{"formula": "Ni3RhAl4", "sg": "Im-3m", "xc": "PBE", "density of states within about 0.4 eV of the Fermi level [states/eV per atom]": 0.518, "highest zone-centre vibration of the computed cell [cm⁻¹]": 361.4, "energy of mixing from NiAl and RhAl in the Pm-3m structure [meV/atom]": 33.62}
{"formula": "trigonal Hf₂CP", "sg": "P3̄m1, No. 164", "xc": "PBEsol", "resistivity times mean free path, ρλ (mean over directions) [10⁻¹⁶ Ω m²]": 13.99, "resistivity times mean free path, ρλ (in the basal plane) [10⁻¹⁶ Ω m²]": 12.66, "resistivity times mean free path, ρλ (along c) [10⁻¹⁶ Ω m²]": 17.70, "Poisson's ratio (Hill average)": 0.310, "longitudinal speed of sound in a polycrystal [km/s]": 5.114, "transverse speed of sound in a polycrystal [km/s]": 2.683}